rev-vdW-DF2 gives Si2H6(a) → SiH3SiH2(a) + H(a) on the (110) face of CsCl-prototype RuSi terminated by both Ru and Si (remark: this method missed its lab check; an adsorbate has partly split; it probably has a faster way to split) a transition-state energy relative to the adsorbed reactant of 0.52 eV.